First-principles data

crystal, symmetry, system, theory, remark, result, expt.
tetragonal Ag8 Ga1, I4/mmm, "(100) surface, 8.5 Å film", r²SCAN, -, work function Φ 4.21 eV, -
τ-manganese aluminum, P4/mmm, "Ir_Mn center, 1 in 16", PBEsol+DMFT, -, largest long-lived d-shell local moment in the paramagnetic state 2.645 μB; largest instantaneous d-shell magnetic moment 3.001 μB, -
rhombohedral Br6 Cu2 Mo1, R3̄, "freestanding sheet, 2 layers", PBEsol+DMFT, -, largest long-lived d-shell local moment in the paramagnetic state 2.240 μB; largest instantaneous d-shell magnetic moment 2.667 μB, -
monoclinic Cd3 O8 Zn5, Pm, -, SevenNet-l3i5 (machine-learned potential), -, formation enthalpy -1.23 eV/atom, -
orthorhombic Mo1 N3 Y1, Cmcm, -, PET-OMAD-S (machine-learned potential), -, bulk modulus 152 GPa, -
monoclinic chromium diarsenide (CrAs₂), C2/m, "(100) surface, 15.3 Å film", PBEsol+DMFT, -, largest long-lived d-shell local moment in the paramagnetic state 1.814 μB; largest instantaneous d-shell magnetic moment 2.601 μB, -
MnNiGe, Pnma, "(001) surface, 14.0 Å film", HSE, -, total magnetic moment per atom 1.24 μB/atom, -
tetragonal Al1 Ta1 Ti1 W1, P4mm, "(110) surface, 6.9 Å film", MS-PBEl, doubtful: it includes the strain energy of another functional's geometry, E_surf 2.43 J m-2, -
orthorhombic Cd1 Hg2 S3, Imm2, "(010) surface, 12.4 Å film", HSE, -, E_surf 0.21 J m-2, -
tetragonal Al4 Ta2 Zr1, I4/mmm, "(101) surface, 12.6 Å film", mTASK, -, work function Φ 4.24 eV, -
monoclinic Ba2 Sn1 Zn1, P2₁/m, "(010) surface, 9.6 Å film", HSE, -, E_vac − E_VBM 2.59 eV, -
CaPtPdGa5, Imm2, -, r²SCAN, -, electronic DOS in a window of about ±0.2 eV centered on the Fermi energy 0.268 states/eV per atom, -
monoclinic Pt2 Se7 Te1 Ti2, Pm, "Fe_Pt center (next to 5 Se and 1 Te), 1 in 4", v2-sregTM, -, electronic DOS in a window of about ±0.4 eV centered on the Fermi energy 0.441 states/eV per atom; spin polarisation near the Fermi level -14.08 %; cell spin magnetic moment 1.739 μB; maximum spin magnetic moment on a single atom 1.688 μB, -
orthorhombic Mn1 P4 Sc2 Ti3 Zr2, Cmm2, -, SevenNet-l3i5 (machine-learned potential), -, V/N 16.1 Å^3/atom, -
Mg5Pd2Cu, Pbam, "Ca substituting for Mg (13-fold site), 1 in 20", HISS, -, electronic DOS in a window of about ±0.4 eV centered on the Fermi energy 0.281 states/eV per atom, -
orthorhombic silicon carbide (SiC), Amm2, "(010) surface, 6.3 Å film", r²SCAN, -, work function Φ 4.51 eV, "SiC (4H, P63mc): work function = 4.5 eV"
cubic Cu1 Ni4 Ti1, F4̄3m, -, vdW-DF3-opt1, -, electronic DOS in a window of about ±0.4 eV centered on the Fermi energy 0.726 states/eV per atom, -
Cu2Bi5O12, C2/m, -, HSE, -, electronic DOS in a window of about ±0.4 eV centered on the Fermi energy 0.121 states/eV per atom; spin polarisation near the Fermi level -82.41 %; maximum spin magnetic moment on a single atom 1.072 μB, -
cubic Co1 Hf1 Mn1 Nb1, F4̄3m, "(110) surface, 6.5 Å film", GGA-PBEsol, -, total magnetic moment per atom 0.25 μB/atom, -
monoclinic C5 Si3 Ti2, Cm, -, optB88-vdW, doubtful: it includes the strain energy of another functional's geometry, formation enthalpy -0.19 eV/atom, -
tetragonal Cs1 H2 K1 Pd1, I4mm, -, MACE-MPA-0 (machine-learned potential), -, c44 1.70 GPa; Poisson's ratio from the Hill-averaged bulk and shear moduli 0.352; polycrystalline longitudinal elastic wave velocity vl 2.371 km/s; shear sound speed (polycrystalline) 1.133 km/s; θD^el 128.7 K, -
Heusler HfNi₂Al, -, "Ti_Hf center, 1 in 8", HSE, -, electronic DOS in a window of about ±0.4 eV centered on the Fermi energy 0.494 states/eV per atom, -
BaSe3, Cmcm, "(001) surface, 11.7 Å film", r2SCAN+D4, -, E_vac − E_VBM 4.66 eV, -
LaScC, Pmmn, "neutral C vacancy, 36-atom cell, from the pure elements", HSE, doubtful: it includes the strain energy of another functional's geometry, defect formation energy 1.35 eV, -
Mo2Cr, P-3m1, "(0001) surface, 7.9 Å film", LDA, -, electronic DOS in a window of about ±0.2 eV centered on the Fermi energy 0.976 states/eV per atom, -
B2S2O9, C2, "sheet, 1 layer", HSE06+D3, -, cleavage energy 0.17 J m-2, -
HfFeRhAl, -, "(110) film, about 9 Å thick, with Tl for the outermost Al", r²SCAN, doubtful, work function Φ 4.19 eV, -
orthorhombic In4 La2 Mg1 Zn3, C222, "Ag_In center (site 2 of 3), 1 in 12", r²SCAN, -, substitution energy 0.42 eV, -
Au2 Ga2 Sc1 Y1, -, "(112̄0)-oriented film, about 9 Å thick", GGA-PBEsol, -, lattice constant a 6.772 Å; lattice constant b 7.647 Å; avg. NN distance rNN 2.683 Å; thickness between the outermost atoms 7.104 Å, -
orthorhombic Bi1 In1 Se3, Pnma, "(001) surface, 13.5 Å film", HSE, -, electron affinity 4.02 eV, -
tetragonal Cr1 Zn4, I4/m, "(110) surface, 8.4 Å film", HSE12s, doubtful, spin polarisation near the Fermi level -24.54 %, -
rhombohedral Co1 Ge4 Pt1, R3̄m, "(112̄0) surface, 4.1 Å film", GGA-PBEsol, -, work function Φ 4.56 eV, -